Compound; Symmetry; Case; Functional; Remark; Result
baddeleyite-type titanium(IV) oxide; -; point defect F_O, Wyck. 4e, frac. coords 0.44 0.18 0.65, defect's lowest-energy growth limit; r2SCAN with HSE06 band edges; further charges may be stable; "charge-state +1 formation energy (EF at the VB maximum) -2.76 eV; charge-state 0 formation energy (EF at the VB maximum) 0.68 eV"
octalithium plumbate; R-3, rhombohedral; point defect Pb_Li, 6c site (0, 0, 0.35), most favorable growth conditions for this defect; r2SCAN with HSE06 band edges; further charges may be stable; charge-state +1 formation energy (EF at the VB maximum) -0.18 eV
α-Mg2V2O7; P21/c; Mg on V's site, site 4e at 0.36 0.74 0.03, in the growth that favours it most; r2SCAN with HSE06 band edges; -; "charge-state +2 formation energy (EF at the VB maximum) 0.50 eV; charge-state +1 formation energy (EF at the VB maximum) 2.06 eV; charge-state 0 formation energy (EF at the VB maximum) 4.86 eV; charge-state -1 formation energy (EF at the VB maximum) 8.13 eV; charge-state -2 formation energy (EF at the VB maximum) 11.28 eV; charge-state -3 formation energy (EF at the VB maximum) 14.81 eV"
GeAt4O12; P-1, triclinic; point defect Ni_At, Wyckoff position 2i (0.01, 0.72, 0.33), chemical potentials set by the decomposition products; r2SCAN with HSE06 band edges; -; "charge-state +1 formation energy (EF at the VB maximum) 2.14 eV; charge-state 0 formation energy (EF at the VB maximum) 3.03 eV; charge-state -1 formation energy (EF at the VB maximum) 4.74 eV; charge-state -2 formation energy (EF at the VB maximum) 6.02 eV; charge-state -3 formation energy (EF at the VB maximum) 7.97 eV"
Ca4GeN4; P2_1/c, monoclinic; point defect Sb_Ge, at the chemical potential limit most favorable to the defect; r2SCAN with HSE06 band edges; further charges may be stable; charge-state +1 formation energy (EF at the VB maximum) 1.44 eV
magnesium zinc nitride (Mg2ZnN2); I4/mmm, tetragonal; point defect Gd_Zn, assuming phase equilibrium with the bulk decomposition products; r2SCAN with HSE06 band edges; -; charge-state +1 formation energy (EF at the VB maximum) 2.63 eV
hexagonal InGaO3; -; point defect N_O, 2b site (0, 0, 0.25), under growth conditions most favorable to the defect; r2SCAN with HSE06 band edges; -; "charge-state +3 formation energy (EF at the VB maximum) -0.69 eV; charge-state +2 formation energy (EF at the VB maximum) 0.11 eV"
alpha-aluminium oxide; R-3c, rhombohedral; vanadium substituting for Al, at the chemical potential limit most favorable to the defect; r2SCAN with HSE06 band edges; -; "charge-state +2 formation energy (EF at the VB maximum) -4.56 eV; charge-state +1 formation energy (EF at the VB maximum) -2.58 eV; charge-state 0 formation energy (EF at the VB maximum) 0.56 eV; charge-state -1 formation energy (EF at the VB maximum) 5.83 eV"
Tb3ONSe2; C2/m; F on Se's site, site 4i at 0.21 0 0.15, in the growth that favours it most; r2SCAN with HSE06 band edges; further charges may be stable; charge-state +1 formation energy (EF at the VB maximum) -1.31 eV
barium zinc molybdenum oxide (Ba2ZnMoO6); Fm-3m, cubic; point defect Nb_Mo, at the chemical potential limit most favorable to the defect; r2SCAN with HSE06 band edges; -; charge-state -1 formation energy (EF at the VB maximum) 2.13 eV
1T-platinum disulphide; P-3m1, trigonal; point defect Mn_Pt, at the chemical potential limit most favorable to the defect; r2SCAN+rVV10 with HSE06 band edges; -; "charge-state 0 formation energy (EF at the VB maximum) 0.38 eV; charge-state -1 formation energy (EF at the VB maximum) 1.28 eV"
PdGeS3; C2/m; interstitial Ge, in the growth that favours it most; r2SCAN+rVV10 with HSE06 band edges; further charges may be stable; "charge-state +3 formation energy (EF at the VB maximum) 0.81 eV; charge-state +1 formation energy (EF at the VB maximum) 0.55 eV; charge-state 0 formation energy (EF at the VB maximum) 1.62 eV"
WO(P2O7); C2/m, monoclinic; point defect Ta_W, at the chemical potential limit most favorable to the defect; r2SCAN+rVV10 with HSE06 band edges; -; "charge-state 0 formation energy (EF at the VB maximum) 2.21 eV; charge-state -1 formation energy (EF at the VB maximum) 3.44 eV"
barium hexafluoroantimonate; P-1, triclinic; point defect Si_Sb, at the chemical potential limit most favorable to the defect; r2SCAN+rVV10 with HSE06 band edges; further charges may be stable; "charge-state 0 formation energy (EF at the VB maximum) 0.41 eV; charge-state -1 formation energy (EF at the VB maximum) 4.70 eV"
calcium zinc oxide (Ca2ZnO3); Cmc2_1, orthorhombic; point defect Zn_i, at the chemical potential limit most favorable to the defect; r2SCAN with HSE06 band edges; further charges may be stable; charge-state +1 formation energy (EF at the VB maximum) 0.22 eV
CuInTe2; I-42d; Mg on Cu's site, in the growth that favours it most; r2SCAN+rVV10 with HSE06 band edges; further charges may be stable; charge-state -1 formation energy (EF at the VB maximum) 2.76 eV